| Compound | Symmetry | Case | Method | Remark | Result |
|---|---|---|---|---|---|
| reaction Ir(Me-amd)(CO)2* → Ir(CO)2* + Me-amd* on Al/Ir-terminated IrAl(110) | - | Me-amd: N,N'-dimethylacetamidinate | rev-vdW-DF2 | - | TS Ir···N distance (bond cleavage) 2.62 Å; magnitude of the TS imaginary frequency with the slab atoms held fixed 81 cm⁻¹; net adsorbate charge at the transition state from Bader analysis -1.17 e; E_ZPE(TS) − E_ZPE(IS) -0.01 eV |
| cubic boron arsenide | - | sulfur incorporated on the arsenic sublattice (S(As)), 1×10²⁰ cm⁻³ of defects in the +1 charge state, neglecting phonon-carrier scattering | PBEsol (partly with r2SCAN force constants) + T-matrix and Boltzmann transport | the same calculation in r2SCAN missed its lab check on dopants that give free carriers | loss of lattice thermal conductivity (LTC) at 300 K 80 %; increase in thermal resistivity at 300 K 3.2 m K/kW |
| H-passivated Si(001)-(2×1) with one C atom immediately below the reaction site | - | reaction Ge2H6(g) + H* → GeH3* + GeH4(g) (exchange with a surface group; the molecule's Ge atom gives one of its own H atoms to the leaving group, and takes the surface's) at a surface Si atom, 2.36 nm² supercell | RPBE//r2SCAN+rVV10 | not checked against measurements | activation energy from the adsorbed state 1.24 eV; energy of the transition state above the separated reactants 1.61 eV; barrier for the back reaction of the adsorbed products 1.31 eV; maximum uphill energy along the full pathway through desorption, from any state to any later one 1.61 eV |
| YAl3N4 | Cm | Mo on Y's site, an ordered alloy | DD-RSH-CAM | - | most positive stable charge state 3 e; lowest stable charge state q -1 e |
| clean α-Al2O3(0001) | - | Si atom (in C3H9OSi; bonded to O and 2 C, and to O of the surface) of reacted SiMe3(OMe) (split into C3H9OSi (on Al and O) and CH3 (on Al)), surface coverage 0.73 nm⁻² | r2SCAN on r2SCAN+rVV10 geometries | other products may be lower | ground-state Bader charge of Si 2.96 e; Bader charge on Si in the core-hole state, including the charge of the hole 2.44 e; extra electrons in the adsorbate's Bader volumes with the core hole relative to the ground state (overestimate of charge transfer) 0.27 |
| monoclinic hafnia | P21/c | tantalum incorporated on the hafnium sublattice (Ta(Hf)), charge 0, spin 1/2, about C1 symmetry, nucleus: O with 1 Ta at 2.14 Å and 3 Hf at 2.17 to 2.27 Å, 2.14 Å from the atom with the most spin | r2SCAN on HSE06 geometries | in a test radical the isotropic part was over 25% off the all-electron value | isotropic ¹⁷O HFCC -2.10 MHz; anisotropic ¹⁷O hyperfine coupling constant b (A∥ = a + 2b) -3.77 MHz |
| gas-phase dissociative ionization e⁻ + PH2(OMe) → PH(OMe) + H⁺ + 2 e⁻ | - | - | ωB97M-V//ωB97X-D3(BJ) | not checked against measurements | thermodynamic threshold (T = 0 K) 16.76 eV |
| Pt(111) (clean surface) | - | ordered monolayer of the thiol C18H38S (R-SH → RS* + ½ H2, R = octadecyl), 5 molecules/nm², 1 per cell | rev-vdW-DF2 | this kind of calculation missed its lab check; such changes were mostly too negative | change in work function after coating (Δφ) -2.47 eV |
| HfO2 on InGaZn4O7 (both amorphous) | - | Ga atom (bonded to 3 O at 1.86 to 1.90 Å and 1 N at 1.96 Å; bonded to the added N; 0.3 Å into the amorphous InGaZn4O7 from the interface) at an O vacancy with added NH (charge +4; 0.4 Å into the amorphous InGaZn4O7 from the interface) in a stack | r2SCAN ΔSCF on HSE06 geometries | atoms' shifts narrowly missed their lab check; one small model of the interface; includes a wider rearrangement of the stack; atoms move off their sites; the passivant doesn't stay bonded at the defect | Ga 2p binding energy shift relative to the average inside the defect-free amorphous InGaZn4O7 0.40 eV |
| pristine (100) surface of TiN | - | reaction [C5H7O2]* + MoCl5 → Cl* + [C5H7O2]MoCl4* at a full inhibitor layer of acetylacetone (enol) (bound by Hacac → C5H7O2* + ½ H2; 3.4 per nm²), surface cell area 1.78 nm² | rev-vdW-DF2//r2SCAN+rVV10 | not checked against measurements; other bonds change too | adsorbed-product state energy with respect to the isolated reactants -0.98 eV |
| HF adsorbed on Si(111), with one OH on each top Si atom | - | coverage 0.87 per nm², intact | RPBE-D3//r2SCAN+rVV10 | not checked against measurements; an idealized termination | E_ads (negative for stable adsorption) -0.64 eV |
| the coincidence interface of Al3Sc(111) with two sheets of graphene | - | matched at 3:16 surface cells, rotated by 30°, graphene strained by 1.8% and 1.8% | r2SCAN+rVV10 | the same calculation in r2SCAN missed its lab check; an idealized interface | interfacial work of adhesion 0.34 J/m² |
| coherent epitaxial Ti film on Rh(111) | - | - | DFT (PBEsol) | the same calculation in r2SCAN+rVV10 missed its lab check on wetting | energy per atom to add ML 1, referenced to strain-free bulk metal (negative if wetting) -0.38 eV; per-atom energy of added monolayer 2 with the unstrained bulk metal as zero 0.07 eV; per-atom energy of added monolayer 3 with the unstrained bulk metal as zero 0.18 eV; change in surface energy on adding the first monolayer, relative to the bulk metal -0.98 J/m²; cohesive energy per atom of the first monolayer on the substrate, including film–substrate bonding, vs. free atoms (positive = bound) 6.20 eV; ΔE_bury per atom (first ML beneath one substrate layer) -0.96 eV |
| ferroelectric lithium niobate | R3c | phosphorus interstitial (P(i)) | hybrid DFT (HSE06) | a lower state may be missing; this method missed its lab check on levels | no-phonon line energy for hole trapping by the defect in charge state +2 4.45 eV; E_rel (h⁺ capture at q = +2) 0.54 eV; mean phonon energy ħω for hole capture at q = +2 92 meV; HR factor S, lower limit (h⁺ capture, charge state +2) 5.9; ΔE_b (classical, nonradiative hole capture, q = +2) 7.09 eV; PL band maximum ħω_max for radiative capture of a VBM hole in charge state +2 3.91 eV |
| polar orthorhombic (Pca21) Hf0.5Zr0.5O2 with Sc on 6.25% of the cation sites and compensating vacancies on 1.56% of the O sites | - | (111) film at -3% biaxial strain, one quasi-random Hf15Zr15Sc2O63 cell, uniform polarization reversal with oxygen crossing the cation planes, through Pbcm | HSE06 on r2SCAN+rVV10 geometries | - | calculated E_gap (at the transition state) 4.6 eV |
| gas-phase reaction HfCl3(OCH2CF3) → HfCl3 + OCH2CF3 | - | - | ωB97M-V//PBE0-D3(BJ) | not checked against measurements | BDE at 298 K 508.1 kJ mol⁻¹; Gibbs free energy of reaction at 298 K and 1 bar 455 kJ mol⁻¹; Gibbs free energy of reaction at 500 K and 1 bar 416 kJ mol⁻¹; Gibbs free energy of reaction at 700 K and 1 bar 378 kJ mol⁻¹ |
| a-Ta2O5 with a surface OH coverage of 4.7 per nm² | - | tetrakis(dimethylamido)hafnium adsorbed on a full inhibitor layer of butylphosphonic acid (bound by BuPO3H2 + OH* → PC4H10O3* + H2O; 4.7 per nm²), less one molecule per cell,, surface cell area 1.27 nm² | rev-vdW-DF2//r2SCAN+rVV10 | not checked against measurements; one patch of a glass that a learned potential made; the reference layer relaxed to a lower form; the slab has a lower form | molecular adsorption energy (negative if bound) -0.72 eV |
| bond scission in adsorbed H2O yielding OH* + H* on the Ni/Si termination of NiSi(010) (Miller indices for b < a < c) | - | - | optB88-vdW//rev-vdW-DF2 | the same calculation in rev-vdW-DF2 missed its lab check | forward barrier E_a,fwd, referenced to the adsorbed reactant 0.15 eV; transition-state energy relative to the gas-phase reactant -0.41 eV |
| reaction tmeda* → CH3N(CH3)CH2CHN(CH3)CH3* + H* on Al/Co-terminated CoAl(110) | - | tmeda: tetramethylethylenediamine | harmonic transition-state theory on rev-vdW-DF2 | this method missed its lab check on barriers; the barrier may be too low, as DFT didn't follow the whole path | lg(k_fwd/s⁻¹) at 200 °C 8.5; lg(k_fwd/s⁻¹) at 300 °C 9.4; lg(k_fwd/s⁻¹) at 400 °C 10.0; lg(k_rev/s⁻¹) at 300 °C, site-normalised, unit coverages 3.2; log10 of the reactive sticking probability at 300 °C 0.0 |
| NH3 adsorbed on clean Ge(100)-(2×2), primitive cell, buckled dimers | - | adsorbed as the whole molecule, 0.78 per square nanometre | r2SCAN+rVV10 | - | surface deformation energy 0.11 eV; deformation energy of the adsorbate 0.01 eV; adsorbate-surface interaction energy E_int at the adsorbed geometry -1.35 eV; E_c^nl contribution to E_ads -0.12 eV; change in zero-point vibrational energy on adsorption 0.12 eV; maximum adsorbate vibrational wavenumber (harmonic approximation) 3545 cm⁻¹ |
| encounter complex in the gas-phase protolytic reaction of ZrCl4 with H2O2 yielding Zr(OOH)Cl3 and HCl | - | spin multiplicity 1 | ωB97X-D3(BJ) | - | H–Cl distance (bond formed in the reaction) 2.31 Å; Mayer bond order of the H–Cl bond formed in the reaction 0.07 |
| amorphous In-Zn oxide (In:Zn = 1:1) | - | O atom (neighbours Zn at 1.94 Å (which has 4 O), Zn at 1.97 Å (4 O), In at 2.13 Å (6 O); 2.43 Å from the defect) at an O vacancy (charge +2; the missing O was bonded to 4 In; nearest metals In at 2.1 Å, In at 2.3 Å, In at 2.3 Å, In at 2.6 Å and Zn at 3.0 Å), 1 eV broadening, energy scale calibrated to ZnO's measured peak | r2SCAN with half a core hole | such values missed their lab check; a learned potential made the glass | onset energy of the oxygen K-edge NEXAFS spectrum at the 0.25 Mb level 530.82 eV; intensity-weighted mean energy of the O K-edge absorption (528–548 eV) 538.30 eV; photon energy of the 1st of 2 absorption maxima at the oxygen K edge 533.2 eV; position of the 2nd of 2 oxygen K-edge absorption peaks 538.0 eV |
| gallium nitride | - | oxygen–zinc defect pair (O(N)–Zn(Ga)), charge 0, atom: O with 3 Ga at 1.96 to 1.98 Å and 1 Zn at 2.19 Å, part of the defect | HSE06 ΔSCF on r2SCAN geometries | such values missed their lab check | O 1s binding energy minus that of oxygen substituting for nitrogen in charge state +1 -0.76 eV |
| TiN(001)/m-ZrO2(010)/TiN(001) stack with 5.5 extra O atoms per nm² | - | model's 47 O atoms bonded to three Zr in the monoclinic ZrO2(010) in a stack | PBEsol on r2SCAN geometries | atoms' shifts narrowly missed their lab check; one small model of the interface; the shift's zero is unsure by a few tenths of an eV | average initial-state O 1s core-level shift relative to the mean binding energy 3–5.5 Å from the metal in monoclinic ZrO2(010) -0.21 eV; lowest initial-state ΔE_B(O 1s) w.r.t. the mean E_B of sites 3–5.5 Å from the metal in monoclinic ZrO2(010) -0.43 eV; maximum initial-state O 1s core-level shift relative to the mean line in monoclinic ZrO2(010) at 3 to 5.5 Å from the metal 0.03 eV |
| one Zn atom on a suspended graphene membrane with a four-atom pore made by removing one C and the three atoms bonded to it | - | adsorbed state, 68-atom supercell of the sheet | r2SCAN+rVV10 | - | Φ (atom side) 4.93 eV |
| the reaction H2O* → OH* + H* on Si-terminated Mo5Si3(110) | - | - | RPBE//rev-vdW-DF2 | not checked against measurements | reaction energy for separately adsorbed reactants and products -0.96 eV |
| non-defect O atom near the interface of a-InGa3Zn2O8 with an a-HfO2 overlayer | - | 1.0 Å into the amorphous HfO2 from interface 1, total charge +1, reaction: O-H → H on another O, sought towards the channel's middle | DFT (r2SCAN) | one path at one site in one model; not checked against measurements | forward activation energy 0.16 eV; E_a,rev 0.32 eV; total-energy change from initial to final state -0.16 eV |
| the aqueous oxidation of the Si-Sn bond of SiH3-SnH3 (a cluster model of SiGeSn) by peracetic acid | - | 3 further explicit waters, etchant at 1 mol/L, one-step oxidation | PBE0-D3(BJ)/SMD//B3LYP-D4 | this method missed its lab check; the change with temperature is unreliable | log10 of the reaction rate per bond in 1/s from the Eyring equation at 80 °C with 1 M etchant -2.5 |
| amorphous TiO2 | - | reaction Ti-O + H2 → Ti-H + H-O of one molecule with one Ti-O bond, at one 1.83 Å bond picked for a low transition state, with the attacked Ti bonded to 6 O, and the leaving O to 2 Ti at an angle of 146° to the bond | r2SCAN+rVV10 | this method missed its lab check on reaction energies; a learned potential made the glass; other bonds change too; the search is unsure in glasses with a metal; reducing the cations instead may be far more favourable; the attacked bond doesn't fully break | reaction free energy ΔG (T = 25 °C, p = 1 bar for each gas) 1.34 eV; reaction free energy ΔG (T = 400 °C, p = 1 bar for each gas) 1.87 eV; reaction free energy ΔG (T = 900 °C, p = 1 bar for each gas) 2.59 eV |
| IGZO | P2/m | interstitial oxygen (O(i)), Ga/Zn row ordering, q = 0, O site with d(Ga–O) = 1.94 Å (×1) and d(In–O) = 2.21–2.23 Å (×3) | DFT (r2SCAN) | such values missed their lab check | initial-state shift in O 1s core-electron binding energy (ΔCEBE) from its perfect-crystal value, for a single atom 0.0 Å from the defect center 1.37 eV; initial-state shift in O 1s core-electron binding energy (ΔCEBE) from its perfect-crystal value, for a single atom 1.5 Å from the defect center 1.25 eV; initial-state shift in O 1s core-electron binding energy (ΔCEBE) from its perfect-crystal value, for a single atom 2.5 Å from the defect center -0.10 eV; O 1s core-electron binding energy shift ΔCEBE referenced to defect-free bulk (initial-state model, mean of 4 atoms at a distance of 2.9 Å from the defect centre) -0.03 eV; O 1s core-electron binding energy shift ΔCEBE referenced to defect-free bulk (initial-state model, mean of 2 atoms at a distance of 3.1 Å from the defect centre) 0.16 eV; initial-state shift in O 1s core-electron binding energy (ΔCEBE) from its perfect-crystal value, for a single atom 3.4 Å from the defect center -0.01 eV |
| gaseous Te(vinyl) | - | name: vinyltellurium | ωB97X-D3(BJ) | - | Te–C distance (center to ligand) 2.069 Å |
| gaseous TaCl4(OEt) | - | name: tetrachloro(ethoxo)tantalum | ωB97M-V//ωB97X-D3(BJ) | - | Cl(3p) character of the hole left by vertical ionisation 99 %; root-mean-square (RMS) radius of the orbital from which the electron is removed in vertical ionization 2.4 Å |